When uranium platinum boride (UPt4B) in P6/mmm (+1% equibiaxial strain in (11-20)) is calculated with PBEsol, the lattice constant a is 5.379 Å, the lattice constant c is 7.733 Å, the density is 17.81 g cm⁻³, the average nearest-neighbor distance ⟨d_NN⟩ is 2.440 Å, the shortest Pt–neighbor distance in the first coordination shell is 2.197 Å and the longest Pt bond length in the first coordination shell is 3.126 Å.

We ran r2SCAN on Ta4RhSn intermetallic in I422 and found that its atomic volume is 18.2 Å^3/atom.